crystal, space group, system, functional, "distance from the C atom to its nearest neighbour, Sb (charge -2) [Å]", displacement of the C atom from the lattice site (charge -2) [Å]
stibnite Sb₂S₃, "Pnma, #62", "C substitutional on S (CS), Wyckoff position 4c, coordinated by 3 Sb at an average distance of 2.72 Å", DD-RSH-CAM, 2.18, 0.41